Calculated properties

According to r²SCAN+rVV10 with HSE06 band edges, the point defect Cd_W in 2H-WS2 has a (0/-1) defect level above the top of the valence band of 0.40 eV, a (0/-1) defect level below the bottom of the conduction band of 1.18 eV, a (-1/-2) defect level above the top of the valence band of 1.09 eV and a (-1/-2) defect level below the bottom of the conduction band of 0.49 eV.
According to DFT-r2SCAN, the point defect Pt_Hf in ZrHfO4 in Pc (alloy with ordered site occupancies, energetically preferred defect structure taken separately for each charge) (remark: not checked against measurements) has a (+1/0) defect level above the top of the valence band of 0.48 eV, a linear pressure coefficient of ε(+1/0) − E_VBM of -3 meV/GPa and a d[EC − ε(+1/0)]/dP of 16 meV/GPa.
At the dielectric-dependent range-separated hybrid r²SCAN level, F_ad on free-standing puckered single-layer SnS (remark: such values missed their lab check) shows a (+1/-1) defect level above the top of the valence band of 1.32 eV, a (+1/-1) defect level below the bottom of the conduction band of 1.76 eV and an ε(+1/-1) − E_vac of -4.35 eV.
According to HSE06 + a hydrogenic model with r²SCAN's band mass, the point defect K_i in 2H-WSe2 (remark: a lower state may be missing; this method missed its lab check) has a (+1/0) defect level above the top of the valence band of 1.46 eV and a (+1/0) defect level below the bottom of the conduction band of 0.06 eV.
According to r²SCAN with HSE06 band edges, the point defect Al_i in zircon-type HfSiO4 (remark: a lower state may be missing; the guest may have taken a host atom's site; the host's gap may be too narrow; the carriers probably lie mostly on the host's atoms) has a (+1/-1) defect level above the top of the valence band of 5.58 eV and a (+1/-1) defect level below the bottom of the conduction band of 1.66 eV.
According to HSE06 + a hydrogenic model with r²SCAN's band mass, the point defect Se_P in In4AsP3 in P-43m (alloy with ordered site occupancies) (remark: this method missed its lab check) has a (+1/0) defect level above the top of the valence band of 1.15 eV and a (+1/0) defect level below the bottom of the conduction band of 0.00 eV.
According to r²SCAN+rVV10, Sb replacing one Sn atom in isolated 1L puckered SnSe (remark: one charge is never the lowest in HSE06 (negative U); such values missed their lab check) has a (+1/0) defect level above the top of the valence band of 0.98 eV, a (+1/0) defect level below the bottom of the conduction band of 0.40 eV, an ε(+1/0) − E_vac of -3.67 eV, a (0/-1) defect level above the top of the valence band of 0.80 eV, a (0/-1) defect level below the bottom of the conduction band of 0.59 eV and an ε(0/-1) − E_vac of -3.85 eV.
At the HISS level, the point defect Ag_Ga in ZnGaInO4 in P2/m (ordered cations, spin moment of 0 μB in the 0 charge state and 1 μB in the -1 charge state) (remark: this method missed its lab check) shows a (0/-1) defect level above the top of the valence band of 1.79 eV and a (0/-1) defect level below the bottom of the conduction band of 2.26 eV.
According to DFT-r2SCAN, the point defect K_Ga in GaN (lowest-energy configuration for each charge state) (remark: not checked against measurements) has a (-1/-2) defect level above the top of the valence band of 1.18 eV, a linear pressure coefficient of ε(-1/-2) − E_VBM of 4 meV/GPa and a d[EC − ε(-1/-2)]/dP of 31 meV/GPa.
According to DD-r²SCAN, the point defect Cr_La in hexagonal La2O3 (lowest-energy configuration for each charge state) (remark: not checked against measurements) has a (+1/0) defect level above the top of the valence band of 3.07 eV, a linear pressure coefficient of ε(+1/0) − E_VBM of -16 meV/GPa and a d[EC − ε(+1/0)]/dP of 19 meV/GPa.
At the rev-vdW-DF2 level, (Ru_MoV_S) pair in suspended monolayer 2H-MoS2 (remark: such values missed their lab check) shows a (+1/0) defect level above the top of the valence band of 0.22 eV, a (+1/0) defect level below the bottom of the conduction band of 1.50 eV, an ε(+1/0) − E_vac of -5.94 eV, a (0/-1) defect level above the top of the valence band of 1.62 eV, a (0/-1) defect level below the bottom of the conduction band of 0.11 eV and an ε(0/-1) − E_vac of -4.54 eV.
According to DD-RSH-CAM, the point defect Ag_i in alpha-Si3N4 (remark: a lower state may be missing; less sure for a partly filled d or f shell; a charge may not be stable; an unsure finite-size correction; the carriers may be the host's own; this method missed its lab check) has a (-4/-5) defect level above the top of the valence band of 6.97 eV and a (-4/-5) defect level below the bottom of the conduction band of 0.28 eV.